Computed values

| compound | symmetry | system | theory | result |
|---|---|---|---|---|
| LiS8 | No. 8 | pressure: 1.5 GPa | HSE06 | electronic density of states near the Fermi level (within about 0.2 eV) 0.137 states/eV per atom |
| SnS2 | No. 187 | using the MoS2 cell parameters | LDA | electronic density of states near the Fermi level (within about 0.2 eV) 0.432 states/eV per atom; average band velocity magnitude at E_F 4.360 10⁵ m/s |
| PtPdTe3Se | No. 156 | - | AM05 | electronic density of states near the Fermi level (within about 0.2 eV) 0.468 states/eV per atom |
| Ti2AlN | P63/mmc | +1.5% biaxial strain in the (11-20) plane, other dimensions held | r²SCAN | electronic density of states near the Fermi level (within about 0.2 eV) 0.468 states/eV per atom; strain energy per atom 7.204 meV/atom; average in-plane stress (σ_xx + σ_yy)/2 (tensile > 0) 5.826 GPa |
| CrRu2 | C2/m | -1.2% biaxial strain in the (001) plane | BLYP | electronic density of states near the Fermi level (within about 0.2 eV) 1.040 states/eV per atom |
| Sc2MnMoO6 | R3 | - | r2SCAN+rVV10 | electronic density of states near the Fermi level (within about 0.2 eV) 0.370 states/eV per atom; electron spin polarization in an energy window around E_F 100 %; largest local magnetic moment (spin contribution) 4.370 μ_B |
| Ni2Se3 | No. 11 | using the Ti2Se3 cell parameters | PBEsol | electronic density of states near the Fermi level (within about 0.2 eV) 0.801 states/eV per atom |
| Ti5Rh | No. 12 | - | r²SCAN | electronic density of states near the Fermi level (within about 0.2 eV) 1.331 states/eV per atom |
| Pt3Fe3Cu2 | Cmmm | - | HSE06 | electronic density of states near the Fermi level (within about 0.2 eV) 0.345 states/eV per atom; electron spin polarization in an energy window around E_F -45.91 %; largest local magnetic moment (spin contribution) 3.563 μ_B |
| Ti2Nb3Ni5 | No. 123 | - | rVV10 | electronic density of states near the Fermi level (within about 0.2 eV) 1.059 states/eV per atom |
| BaLa2O2 | No. 139 | +3% biaxial strain in (110), no Poisson relaxation | optPBE-vdW | electronic density of states near the Fermi level (within about 0.2 eV) 1.045 states/eV per atom; strain energy per atom 10.96 meV/atom; average in-plane stress (σ_xx + σ_yy)/2 (tensile > 0) 1.708 GPa |
| Y2BiC2 | I4/mmm | on the lattice of Y2BiO2 | HSE06 | electronic density of states near the Fermi level (within about 0.2 eV) 0.525 states/eV per atom |